DFT results

Task: estimate the scalar-relativistic LDA result for a two-atom system of uncharged K and Se in free space (lowest-lying state found, measured from the free-atom dissociation limit) (remark: not checked against measurements).
Answer: interaction energy at a separation of 1.8 Å 3.297 eV, interaction energy at a separation of 2 Å 0.066 eV, interaction energy at a separation of 2.2 Å -1.572 eV and interaction energy at a separation of 2.4 Å -2.326 eV

Task: estimate the B2GP-PLYP-D3(BJ)//ωB97X-D3(BJ) result for the gas-phase dissociation Mo(NtBu)2H2 → Mo(NtBu)H2 + NtBu (remark: not checked against measurements; the double hybrid and the other functionals disagree).
Answer: BDE(0 K) 5.71 eV

Task: estimate the PBEsol on r2SCAN geometries result for the intrinsic stacking fault on (111) in cubic AlSb in F-43m (at an electron carrier density n<sub>e</sub> of 2×10^20 cm^-3) (remark: not checked against measurements).
Answer: planar fault energy 21.0 mJ/m²

Task: estimate the rev-vdW-DF2//r2SCAN+rVV10 result for the reaction O-H* + HfCp(NMe2)3 → O-Hf(C5H5)(NMe2)2* + HNMe2 (HfCp(NMe2)3 = (cyclopentadienyl)tris(dimethylamido)hafnium) at a full inhibitor layer of trichloro(propyl)silane (bound by Si(nPr)Cl3 + H* → SiC3H7Cl2* + HCl; 2.5 per nm²) on amorphous HfO<sub>2</sub> with 6.7 OH/nm² (1.19 nm² surface unit cell) (remark: not checked against measurements; a higher saddle may lie on the way; a spectator ligand has slipped on or left its metal; an unconfirmed saddle; one patch of a glass that a learned potential made).
Answer: transition-state energy referenced to the reactants at infinite separation 2.11 eV, transition-state energy relative to the adsorbed state 2.84 eV and change in transition-state energy on inhibition, inhibited minus uninhibited, most favourable site on each surface 3.51 eV

Q: What does HISS give for regular network Ga-O bond near the interface of a-InGa<sub>3</sub>Zn<sub>2</sub>O<sub>8</sub> with an a-HfO<sub>2</sub> overlayer (2.2 Å into the amorphous InGa3Zn2O8 from interface 1, total charge 0, reaction: Ga-O + HF → Ga-F + H-O) (remark: one path at one site in one model; the bonds that change differ from those named; an end point may not be fully relaxed; the path dips below its start; not checked against measurements)?
A: The ΔE<sub>IS</sub> vs. neutral site + HF(g) is -0.20 eV.

Task: estimate the DFT (r2SCAN) result for an O atom (bonded to 1 In and 3 Zn at 1.96 to 2.20 Å) in a-InGaZnO<sub>4</sub> (cooling rate 3 K/ps) (no defects, quench #7) (remark: such values missed their lab check; a learned potential made the glass).
Answer: C_Q (e²qQ/h) of ¹⁷O -2.04 MHz and quadrupole asymmetry parameter η 0.25

Task: estimate the binary-encounter-Bethe (BEB) theory on Hartree-Fock orbitals with an ωB97M-V threshold result for gaseous TaCl2Br2 (name: dibromodichlorotantalum) (remark: not checked against measurements; Hartree-Fock's electronic state may differ from DFT's).
Answer: maximum total electron ionization cross section σ<sub>max</sub> 17.3 Å² and electron energy at the ionization cross section maximum 68 eV

Task: estimate the ωB97M(2)//PBE0-D3(BJ) result for the gas-phase reaction TaCl5 + NH3 → TaCl4(NH2) + HCl (remark: not checked against measurements; the barrier from the reactants' complex may be much higher).
Answer: enthalpy of activation at 298 K (one step, relative to separated reactants) 23.3 kJ mol⁻¹

Task: estimate the RPBE//PBE0-D3(BJ) result for the gas-phase reaction cyclo[CH(CH(CH3)2)CH2CH2CH(CH3)CH2CH2] → cyclo[CH(CH(CH3)2)CH2CH2CH(CH3)CHCH] + H2 (remark: not checked against measurements).
Answer: ΔH<sub>r</sub>(T = 298 K) 86.7 kJ mol⁻¹

Q: What does r2SCAN+rVV10//rev-vdW-DF2 give for the bond scission of adsorbed CHCHCHCH(CH)O that gives CHCHCHCH(C)O* and H* on molybdenum (111) (remark: the same calculation in rev-vdW-DF2 missed its lab check)?
A: The transition-state energy relative to the adsorbed reactant is 0.23 eV.

Q: What does HSE06 on r2SCAN geometries give for an In atom (neighbours O at 2.09, 2.14, 2.14, 2.14 and 2.25 Å; nearest metal In at 2.92 Å; 4.5 Å from the defect) at an O vacancy (charge +1; the missing O was bonded to 3 In; nearest metals In at 1.9 Å, In at 2.1 Å, In at 2.7 Å, Zn at 3.0 Å and Zn at 3.3 Å) in amorphous In-Zn-O with In:Zn = 1:1 (remark: not checked against measurements; a learned potential made the glass; this method's Ga and In couplings were 30 to 70% too small in two measured radicals; the isotropic part lacks core polarization; this form is never the stable one in HSE06)?
A: The ¹¹⁵In hyperfine tensor average (A<sub>xx</sub> + A<sub>yy</sub> + A<sub>zz</sub>)/3 is -18.2 MHz, the principal value of A(¹¹⁵In) with the smallest magnitude is -17.0 MHz, the middle eigenvalue of the In-115 hyperfine matrix (ordered by magnitude) is -18.7 MHz and the A<sub>max</sub>(¹¹⁵In) (hyperfine principal value of largest magnitude) is -18.8 MHz.

Q: What does DFT (r2SCAN) give for cubic SiC(111) surface in F-43m (relaxed 1×1 slab with Si and C terminations, thickness 20.1 Å, interlayer spacing at the cut 1.89 Å, C-terminated surface, Si at a depth of 0.42 Å from the outermost atom) (remark: may depend on the slab's thickness)?
A: The out-of-plane displacement Δz from the bulk site (positive outward) is 0.04 angstrom, the in-plane shift Δr<sub>∥</sub> from the bulk lattice site is 0.00 angstrom, the q<sub>Bader</sub> is 2.80 e, the minimum Si-C distance is 1.827 angstrom and the atomic moment μ<sub>at</sub> is 0.05 Bohr magnetons.

Task: estimate the rev-vdW-DF2//r2SCAN+rVV10 result for atomic O adsorbed on bare wurtzite ZnO(10-10) (surface coverage 0.75 /nm²) (remark: not checked against measurements; a bond of the surface opens).
Answer: adsorbate binding energy E<sub>b</sub> (more negative = stronger binding) -2.15 eV and adsorption energy per half O<sub>2</sub> molecule consumed, free O<sub>2</sub> as reference 0.93 eV

Task: estimate the transition-state theory on optB88-vdW//r2SCAN+rVV10 result for MoOCl4 adsorbed on hydroxylated α-cristobalite SiO<sub>2</sub>(101) (4.9 single silanols/nm²) (supercell area 1.63 nm², p<sub>gas</sub> = 10 Pa) (remark: not checked against measurements).
Answer: log10 θ<sub>mol</sub>,eq (fractional, non-reactive) at 250 °C -4.8

Task: estimate the B2GP-PLYP-D3(BJ)//ωB97X-D3(BJ) result for the appearance of Br⁺ from gaseous InFBr under electron impact (co-products: InF + 2 e⁻) (remark: not checked against measurements).
Answer: thermodynamic threshold energy at 0 K 12.89 eV

Q: What does ωB97X-D3(BJ) give for gaseous GeMe2(OMe)2⁺ (doublet, cation of: dimethoxydimethylgermane)?
A: The Hirshfeld charge on Ge is 0.60 e, the net Hirshfeld charge of each methyl (CH3) ligand is 0.06 e, the lowest Hirshfeld group charge among the methoxy ligands is -0.09 e, the maximum Hirshfeld group charge q(OMe) of an individual methoxo ligand is 0.36 e, the Hirshfeld spin density on Ge is 0.01 and the Hirshfeld N<sub>α</sub> − N<sub>β</sub> for each methyl ligand is 0.01.

Q: What does rev-vdW-DF2 give for a lone Sn adatom on free-standing phosphorene-like (puckered) monolayer SnSe (remark: not checked against measurements)?
A: The binding energy of the free neutral atom to the sheet (positive if bound) is 1.75 eV.

Q: What does ωB97M(2) with measured sublimation enthalpies give for the reaction Ru(acac)2(CO)2(g) + 2 BH3(g) → Ru(s) + 2 BH2OC(CH3)(CHC(CH3)(O))(g) + 1/4 Hacac(g) + 3/4 CO2(g) (Hacac: acetylacetone (enol), acac: acetylacetonate) (remark: the same calculation in ωB97M-V missed its lab check)?
A: The heat of reaction at 298 K (ΔH) is -3.87 eV.

Task: estimate the CCSD(T)//ωB97X-D3(BJ) result for electron-impact cracking of MoCl<sub>5</sub> gas to MoCl<sub>4</sub>⁺ + Cl + 2e⁻ (remark: not checked against measurements; some of this molecule's thresholds have a large triples correction).
Answer: thermodynamic threshold energy at 0 K 10.65 eV

Q: What does r2SCAN+rVV10 give for the reaction BH3(g) + H* → BH2* + H2(g) (exchange with a surface group; the two bonds swap partners) at a surface Si atom on H-covered Si(111) (1.15 nm² cell) (remark: not checked against measurements; a higher saddle may lie on the way; no saddle was found)?
A: The forward reaction barrier from the adsorbed state is 0.83 eV.

Q: What does DD-PBE0 on HSE06 geometries give for Zn on Ga's site in wurtzite GaN in P63mc (charge 0, spin 1/2, about Cs symmetry, nucleus: N with 3 Ga at 1.91 to 1.93 Å and 1 Zn at 1.99 Å, 3.32 Å from the atom with the most spin, mean of 2 alike)?
A: The isotropic part of the nitrogen-14 hyperfine tensor is 1.83 MHz, the ¹⁴N anisotropic hyperfine constant b (A∥ = a + 2b) is 3.20 MHz, the C<sub>Q</sub>(¹⁴N) is -0.81 MHz and the ∫(ρ↑ − ρ↓) dV over the atom's Voronoi cell is 0.059 electrons.

Q: What does ωB97M-V//ωB97X-D3(BJ) give for gaseous AuMe2 (name: dimethylgold)?
A: The C 2p contribution to the orbital from which the electron is removed in vertical ionisation is 67 %, the Au 5d contribution to the orbital from which the electron is removed in vertical ionisation is 23 %, the C 2s contribution to the orbital from which the electron is removed in vertical ionisation is 4 % and the rms radius of the orbital vacated by ionization without geometry relaxation is 2.0 angstrom.

Task: estimate the DFT (LDA) result for wurtzite-structure Al<sub>0.75</sub>Sc<sub>0.25</sub>N with 4.17% of its cation sites occupied by In (zero pressure, one Al<sub>34</sub>Sc<sub>12</sub>In<sub>2</sub>N<sub>48</sub> SQS) (remark: the same calculation in r2SCAN+rVV10 missed its lab check).
Answer: electromechanical coupling coefficient k_t² 16.9 %

Q: What does HSE06 ΔSCF on r2SCAN+rVV10 geometries give for a C atom (bonded to H, 2 C and Zr) of intact adsorbed ZrCp(NMe2)3 on bare (0001) surface of α-Al<sub>2</sub>O<sub>3</sub> (at a coverage of 0.73/nm²) (remark: not checked against measurements; partly dissociated, with a bond stretched by over 18%; at best metastable, as a reacted form is lower)?
A: The core-level C 1s binding-energy shift (relative to C bonded to H, 2 C and Zr in gaseous ZrCp(NMe2)3) is -0.53 eV.

Task: estimate the HISS result for an O dangling bond with a single Al back neighbor near the interface of an amorphous Al<sub>2</sub>O<sub>3</sub> film on monolayer WSe<sub>2</sub> (1.0 Å into the a-Al<sub>2</sub>O<sub>3</sub> from interface 2) (remark: one site in one model; shallow levels aren't counted; a nearby site is lower; a lower state of another sort isn't counted; the defect moves or rebonds away from this site).
Answer: energetically favored charge state across the whole bandgap of monolayer (ML) WSe<sub>2</sub> -1 e

Q: What does DFT (LDA) give for TiO<sub>2</sub> (rutile) ((001) film clamped to the lattice of MoO2, space group I-4, the ideal rutile cell's axes a ≤ b, single domain at 0 K and fixed strain) (remark: the same calculation in r2SCAN+rVV10 missed its lab check; undoped rutile TiO2 comes out much too soft)?
A: The out-of-plane dielectric constant between fields of ±1 MV/cm is 95.3, the out-of-plane polarization change ΔP<sub>⊥</sub> under an applied field of 1 MV/cm is 8.35 μC/cm² and the capacitive energy density at 1 MV/cm (E ⊥ film plane) is 4.18 J/cm³.

Q: What does r2SCAN+rVV10 give for AsH3 adsorbed on amorphous Si3N4 with 4.3 NH2 and 4.3 NH per nm² (1.16 nm² cell) (remark: not checked against measurements; one patch of a glass that a learned potential made; the slab has a lower form)?
A: The adsorption energy for molecular (undissociated) adsorption, negative if favourable is -0.39 eV.

Task: estimate the DFT (LDA) result for rutile-phase TiO<sub>2</sub> containing 2 Al in place of Ti and 1 vacant O site per 16 formula units (most stable structure found, monoclinic Cm, (110) film epitaxially constrained to IrO<sub>2</sub>) (remark: not checked against measurements; the rutile cell can't hold a distortion that may lower it; for one orientation of the dopants).
Answer: computed band gap 2.12 eV

Q: What does DFT (r2SCAN) give for an In atom (with a share of the trapped electrons; neighbours O at 2.19, 2.20, 2.23 and 2.24 Å; nearest metal In at 2.99 Å; 1.92 Å from the defect) at an O vacancy holding one H (charge -1; as H on metal; the missing O was bonded to 3 In; nearest metals In at 1.8 Å, In at 1.9 Å, In at 2.1 Å, Ga at 3.5 Å and In at 3.7 Å) in amorphous In-Ga-Zn-O (In:Ga:Zn = 3:1:1) (remark: not checked against measurements; a learned potential made the glass; it may ionize in a larger cell; metals trap two of the electrons, and in HSE06 such forms are almost never as stable as charge +1; without the cell's charged background, about 0.2 eV higher per unit of positive charge; with the core hole its sign may differ)?
A: The ΔE<sub>B</sub>(In 1s, initial state) with respect to the pristine-film In average is 0.14 eV and the initial-state indium 1s core-electron binding energy minus that of the same atom without the defect is -0.04 eV.

Task: estimate the r2SCAN+rVV10 result for rock salt-type GaN:Yb (8.33% of cations) (zero pressure, one Ga<sub>44</sub>Yb<sub>4</sub>N<sub>48</sub> SQS).
Answer: Ga effective coordination number 5.9, average bond length of Ga 2.116 angstrom, Yb effective coordination number 6.0, average bond length of Yb 2.265 angstrom, N effective coordination number 5.8 and average bond length of N 2.125 angstrom

Task: estimate the ωB97M-V/SMD//B3LYP-D4 with no outer waters result for C<sub>5</sub>H<sub>7</sub>O<sub>2</sub>⁻ binding to [In(H<sub>2</sub>O)<sub>6</sub>]³⁺ in water to give [In(C<sub>5</sub>H<sub>7</sub>O<sub>2</sub>)(H<sub>2</sub>O)<sub>4</sub>]²⁺ with release of 2 H<sub>2</sub>O (ligand, in any protonation state: acetylacetonate) (remark: this method missed its lab check; the method's mean absolute error on like measurements is 8.1 log units; a structure keeps a stray imaginary mode).
Answer: base-10 logarithm of the binding constant K at 25 °C 20.3 and Δ<sub>r</sub>G° at 25 °C -116.1 kJ mol⁻¹

Q: What does DFT (PBEsol) give for cubic InSb in F-43m (under uniaxial tension along [100], all other stress components relaxed) (remark: the same calculation in r2SCAN missed its lab check)?
A: The tensile σ<sub>ideal</sub> (first true-stress peak) is 9.01 GPa.